Computed values

nickel (Ni) (space group Fm-3m), silver as a solute on the (111) face, unreconstructed, with the B step (close-packed, with a triangular microfacet), on the vicinal (332) surface with terraces 11.3 Å wide, one Ag per 7.3 Å of step, with Ag in place of a step-edge Ni atom by DFT (PBEsol) → μ(Ag) 0.0 μB